First-principles data

crystal  symmetry  system  method  remark  result
monoclinic Ga4PSb2As  Pm  -  PBEsol  -  incompressibility 61 GPa
half-Heusler ZrNiSn  F-43m  +2% biaxial strain in the (001) plane  LDA  without LO-TO splitting  highest optical phonon frequency at Γ 224 1/cm